Simulation summary

## 3C-SiC [F-43m, #216], P_Si-H_i complex, 3C polytype, charge +1, spin 1/2, about C3v symmetry, nucleus: C with 4 Si at 1.86 to 1.89 Å, 4.37 Å from the atom with the most spin, mean of 3 alike
HSE06 results
remark: this charge is never the stable one
isotropic ¹³C hyperfine coupling a: 22.6 MHz
axial ¹³C hyperfine coupling b (A∥ = a + 2b): 1.64 MHz
net spin on the atom (in its Voronoi cell): 0.018 electrons
net s spin on the atom (in its PAW sphere): 0.003 electrons
net p spin on the atom (in its PAW sphere): 0.009 electrons

## C [Fd-3m, #227], Al_C-O_C complex, charge -2, spin 1/2, about C1 symmetry, nucleus: C with 3 C at 1.48 to 1.49 Å, with the most spin
HSE06 results
isotropic ¹³C hyperfine coupling a: 174 MHz
axial ¹³C hyperfine coupling b (A∥ = a + 2b): 70.8 MHz
net spin on the atom (in its Voronoi cell): 0.598 electrons
net s spin on the atom (in its PAW sphere): 0.037 electrons
net p spin on the atom (in its PAW sphere): 0.384 electrons